DFT results

Ga6PAs5 (space group Cm), (0 1 0)-oriented surface, film 18.2 angstroms in thickness / PBE / surface energy γ 0.58 J/m²
FeCo2Ni (space group I-4m2), neutral Fe vacancy, 32-atom cell, from the pure elements / PBEsol (remark: doubtful) / E_f 2.23 eV
rock salt rubidium chloride (space group Fm-3m), (0 0 1)-oriented surface, film 13.1 angstroms in thickness / LDA / ionisation energy 6.22 eV
stannite-type Cu2HgGeS4, indium atom occupying a mercury lattice site, (001)-oriented, in-plane biaxial strain of +1.5%, 1 of 4 sites doped / r²SCAN / energy of substitution -0.18 eV
TlInGeCl3I3 (space group R3m) / PBE / V/N 36.9 Å^3/atom
NiIrSi2 (space group Pmn21), (100) surface, 6.9 Å film / PBEsol / WF 4.97 eV
Al3P2As (space group I-4m2), (1 0 0)-oriented surface, film 7.9 angstroms in thickness / HSE06@PBE / calculated smallest direct gap 2.443 eV
antimonselite (antimony triselenide), sheet, 1-layer-thick film / rev-vdW-DF2 / CBM effective mass 0.14 m_e
SnPt3S3Se3Te2 (space group Pm) / MACE-MPA-0 (machine-learned potential) (remark: doubtful: it relaxed to a cell whose proportions differ from the given one's by over 8%) / formation energy from the elements -0.33 eV atom⁻¹
ScGe2SbSe5 (space group P3m1) / LDA (remark: doubtful) / CBM effective mass 0.55 m_e
AcH2 (actinium dihydride) (space group Fm-3m), (1 1 1)-oriented surface, film 16.9 angstroms in thickness / LDA+SOC / surface energy γ 0.74 J/m²
PtAl (space group P4/mmm), (1 1 0)-oriented surface, film 9.0 angstroms in thickness / LDA / WF 4.95 eV